Calculated properties

Compound  Method  Remark  Work function Φ of the detached electrode [eV]  Rigid work of separation [J m⁻²]
interface between crystalline Ir3Mg and amorphous Al2O3, interfacial oxygen 7 nm⁻²  r2SCAN meta-GGA  a learned potential made the glass  4.166  2.572